superlattice of alternating (100) layers of anatase TiO2 and GeO2, 3 and 1 cation planes in turn, stress-free, space group Pmma, the ideal anatase cell's axes
functional: PBEsol on r2SCAN+rVV10 geometries
remark: not checked against measurements
mean Born effective charge of Ti along a: 6.00 e
mean Born effective charge of Ti along b: 6.44 e
mean Born effective charge of Ti along c: 5.47 e
mean Born effective charge of Ge along a: 5.05 e
mean Born effective charge of Ge along b: 4.30 e
mean Born effective charge of Ge along c: 4.50 e